First-principles data

We ran DD-PBE0 on HSE06 geometries on F on C's site next to Ge on Si's site in 4H-SiC [P63mc] (4H polytype, charge 0, spin 1/2, on the hexagonal site of Si and the quasi-cubic site of C, about C1 symmetry, nucleus: Si with 3 C at 1.83 to 1.85 Å and 1 Si at 2.65 Å, with the most spin) (remark: the isotropic part lacks core polarization) and found that its A_iso(²⁹Si) is -105 MHz and its b(²⁹Si) (A∥ = a + 2b) is -52.3 MHz. When an Au substitutional complexed with a Te substitutional in diamond cubic silicon [Fd-3m] (charge 0, spin 1/2, about Cs symmetry, nucleus: Si with 4 Si at 2.32 to 2.36 Å, 3.84 Å from the atom with the most spin, mean of 2 alike) is calculated with HSE06 (remark: the isotropic part lacks core polarization), the A_iso(²⁹Si) is -18.6 MHz and the b(²⁹Si) (A∥ = a + 2b) is -2.61 MHz.